| Crystal | Space group | Case | Method | Remark | Result |
|---|---|---|---|---|---|
| CrFe2Ni5 | I4/mmm | (001) plane strained biaxially by -3% | PBEsol | doubtful | density of states within about 0.2 eV of the Fermi level 0.914 states/eV per atom; spin polarisation near the Fermi level -64.21 %; largest spin moment on one atom 2.402 μB; energy relative to the unstrained cell 19.61 meV/atom; mean in-plane stress, positive in tension -10.33 GPa |
| FeMg6Ge2 | P-62m | (11-20) plane strained biaxially by -1.5% | BEEF-vdW | - | density of states within about 0.2 eV of the Fermi level 0.379 states/eV per atom; spin polarisation near the Fermi level -14.95 %; largest spin moment on one atom 2.058 μB |
| CaInSn | P63/mmc | - | WC | - | density of states within about 0.2 eV of the Fermi level 0.371 states/eV per atom |
| Fe2CrCSn | P4/mmm | (001) plane strained biaxially by +2% | rVV10 | - | density of states within about 0.2 eV of the Fermi level 0.749 states/eV per atom; spin polarisation near the Fermi level -37.86 %; largest spin moment on one atom 1.516 μB; magnetocrystalline anisotropy (positive for an easy axis) 0.045 meV/atom; magnetocrystalline anisotropy per volume (positive for an easy axis) 0.583 MJ/m³; orbital moment of the most magnetic element 0.035 μB |
| Nb4CdGaC2 | P-6m2 | - | AM05 | - | density of states within about 0.2 eV of the Fermi level 0.392 states/eV per atom |
| IrNi5 | C2/m | uniaxial strain ∥ [001]: +1.6% | r2SCAN | - | density of states within about 0.2 eV of the Fermi level 1.158 states/eV per atom; spin polarisation near the Fermi level -66.19 %; largest spin moment on one atom 0.860 μB |
| Ba4Pd | Fdd2 | at the lattice parameters of Ba4Ni | LDA | - | density of states within about 0.2 eV of the Fermi level 0.744 states/eV per atom |
| TaPt | Pm-3m | - | r2SCAN | - | density of states within about 0.2 eV of the Fermi level 1.313 states/eV per atom; mean Fermi velocity 4.584 10⁵ m/s |
| NbAlMo6 | P4/mmm | (001)-plane biaxial strain: +4.5%, cell clamped out of plane | PBEsol | - | density of states within about 0.2 eV of the Fermi level 0.989 states/eV per atom; energy relative to the unstrained cell 92.91 meV/atom; mean in-plane stress, positive in tension 19.55 GPa |
| NiPtBi3 | P21/m | at 6 GPa | r2SCAN+rVV10 | - | density of states within about 0.2 eV of the Fermi level 0.424 states/eV per atom |
| Zr2AgNi3In2 | P-4m2 | uniaxial strain ∥ [001]: +1.5% | HSE06 | - | density of states within about 0.2 eV of the Fermi level 0.467 states/eV per atom; energy relative to the unstrained cell 0.922 meV/atom; uniaxial stress, positive in tension 1.148 GPa |
| HfTaNbWC4 | Cm | - | HSE06 | - | density of states within about 0.2 eV of the Fermi level 0.242 states/eV per atom |
| V4ZnC2As | P-6m2 | uniaxial strain ∥ [11-20]: -0.75% | HSE06 | - | density of states within about 0.2 eV of the Fermi level 0.364 states/eV per atom; energy relative to the unstrained cell 0.626 meV/atom; uniaxial stress, positive in tension -2.431 GPa |
| Rh2RuAl4 | R3m | (0001) plane strained biaxially by +1% | PBEsol | doubtful: the average over energy may be far from the value at the Fermi level itself, and can even change the other way | density of states within about 0.2 eV of the Fermi level 0.655 states/eV per atom |
| Pd5PbAs | P4/mmm | -1.6% biaxial strain in the (001) plane | OFR2 | doubtful | density of states within about 0.2 eV of the Fermi level 0.373 states/eV per atom |
| YGaSnSi | P4/mmm | (110)-plane biaxial strain: +3%, cell clamped out of plane | r2SCAN | - | density of states within about 0.2 eV of the Fermi level 0.391 states/eV per atom; energy relative to the unstrained cell 17.59 meV/atom; mean in-plane stress, positive in tension 4.118 GPa |